Simulation summary

rhombohedral Al2GaInSe6 in R3, rhombohedral, (0001) biaxial strain, ε = +2.4%
functional: PBE
cell volume per atom: 23.4 Å³/atom